Calculated properties

With a mean-field microkinetic model on r2SCAN+rVV10//rev-vdW-DF2 (worse than guessing on published processes), we obtain for the Al$_{3}$Sc thermal ALD recipe (dose 1: Sc(Me-amd)3, dose 2: Al(CH$_{3}$)$_{2}$Cl, dose 3: H$_{2}$, substrate: Al/Sc-terminated Al$_{3}$Sc(111)) (doses: 10 Pa for 2 s then 100 Pa for 10 s then 100 Pa for 10 s, with 5 s purges, Me-amd: N,N'-dimethylacetamidinate) (remark: this model missed its lab check; the precursor already loosens a ligand as it lands; the model has no sink for the precursor's carbon, so any that stays limits growth; saturation is unsure, as dense layers rebuild the surface; the cycles deposit an excess of the co-reactant's metal, with solid AlN favoured; the co-reactant alone keeps depositing its own metal) a net Sc deposition per ALD cycle at 400 °C of 0.00 atoms/nm².